Simulation summary

r²SCAN predicts that a two-dimensional crystal of ordered Cd0.5Hg0.5Br2 (uniaxial strain of +0.8% in the sheet plane, transverse to the shortest primitive vector) has a computed band-gap energy of 2.7 eV.

WC predicts that ordered PtPdGe0.5Si1.5 in Pm has a formation energy of -0.6 eV/atom.

PBE gives ordered InP0.5As0.5 in R3m (+2.4% equibiaxial strain in (0001)) an energy difference ΔE with respect to the unstrained lattice of 10.85 meV per atom and a direction-averaged in-plane stress σ_ip (positive for tension) of 2.508 GPa.

PBE+D3(BJ) gives VW3S2Se6 in Pm (remark: doubtful) a mean density of states in a window of roughly ±0.4 eV centred on E_F of 0.270 states/eV per atom.